Calculated properties

HfZrCoSi2 in I-4m2 by DFT (PBEsol) -> a-axis lattice constant 3.807 Å, lattice constant c 11.18 Å, density ρ 7.892 g/cc, ⟨dNN⟩ 2.507 Å, closest atom–atom distance 2.287 Å
trigonal ordered Mg₀.₃₇₅Zn₀.₆₂₅S₀.₆₂₅Se₀.₃₇₅ in No. 156 by r2SCAN meta-GGA -> a-axis lattice constant 3.958 Å, lattice constant c 25.84 Å
orthorhombic ordered InCl₀.₂₅I₀.₇₅ in No. 65, Pd(In) defect (next to 1 Cl and 5 I), on 1 of 16 sublattice sites by HSE06 hybrid DFT (remark: doubtful: the cells may differ in a second way, such as a distortion that only some of them made, so their differences needn't come from the stated change) -> a-axis lattice constant 9.467 Å, lattice constant b 14.12 Å, lattice constant c 4.880 Å, mean dopant-site bond length (CN = 6) 3.209 Å, change in cell volume per atom -0.732 %
hexagonal Sr₅InGa₅ in No. 187 by r2SCAN meta-GGA -> a-axis lattice constant 5.820 Å, lattice constant c 10.52 Å
trigonal AgAlS₂ in No. 156, Ca(Ag) defect, 25% Ca doping by r2SCAN meta-GGA -> a-axis lattice constant 3.541 Å, lattice constant c 7.009 Å, mean dopant-site bond length (CN = 4) 2.728 Å, change in cell volume per atom 4.039 %
cubic KBaHgSb in No. 216 by r2SCAN meta-GGA -> a-axis lattice constant 8.319 Å
Cd2HgZnTe4 in Amm2, Se substituting for Te (next to 2 Cd and 2 Hg), 1 in 16 by r2SCAN meta-GGA -> a-axis lattice constant 4.553 Å, lattice constant b 9.088 Å, lattice constant c 12.83 Å, mean dopant-site bond length (CN = 4) 2.679 Å, change in cell volume per atom -1.192 %
trigonal Fe₃Co₂Ni₅ in No. 156, Cu(Ni) defect (site 5 of 5), 5% Cu doping by DFT (PBEsol) -> a-axis lattice constant 2.462 Å, lattice constant c 20.18 Å, mean dopant-site bond length (CN = 12) 2.473 Å, change in cell volume per atom 0.223 %
CaF2 in Pnma, Rh substituting for Ca, 1 in 8 by HSE06 hybrid DFT -> a-axis lattice constant 5.950 Å, lattice constant b 3.604 Å, lattice constant c 7.029 Å, mean dopant-site bond length (CN = 7) 2.296 Å, change in cell volume per atom -0.072 %
orthorhombic ordered Hg₀.₅Zn₀.₅S in No. 26 by HSE06 hybrid DFT -> a-axis lattice constant 3.981 Å, lattice constant b 6.960 Å, lattice constant c 6.571 Å, density ρ 6.021 g/cc, ⟨dNN⟩ 2.404 Å, closest atom–atom distance 2.346 Å
beta-Gd₂Mo₃O₁₂ in No. 113, substitutional vanadium on the Mo site (site 1 of 2), on 1 of 6 sublattice sites by DFT (PBEsol) -> a-axis lattice constant 7.393 Å, lattice constant c 10.62 Å, mean dopant-site bond length (CN = 4) 1.704 Å, change in cell volume per atom -0.638 %
tetragonal ZrIn₂Al in No. 139 by r2SCAN meta-GGA -> a-axis lattice constant 4.137 Å, lattice constant c 9.643 Å
δ′-NbN in No. 194, Pb(Nb) defect, on 1 of 18 sublattice sites by r2SCAN meta-GGA -> a-axis lattice constant 2.997 Å, lattice constant c 5.619 Å, mean dopant-site bond length (CN = 6) 2.440 Å, change in cell volume per atom 2.539 %
MoCr2 in Fd-3m, Co substituting for Cr, 1 in 16 by r2SCAN meta-GGA -> a-axis lattice constant 6.743 Å, mean dopant-site bond length (CN = 6) 2.414 Å, change in cell volume per atom -0.633 %
HfZrNbN2 in R3m, B substituting for N (next to 3 Hf and 3 Zr), 12.5% B by r2SCAN meta-GGA -> a-axis lattice constant 3.210 Å, lattice constant c 23.13 Å, mean dopant-site bond length (CN = 6) 2.298 Å, change in cell volume per atom 1.782 %
monoclinic Y₆Si₂PTe₃ in No. 12 by r2SCAN meta-GGA -> a-axis lattice constant 18.62 Å, lattice constant b 4.201 Å, lattice constant c 8.572 Å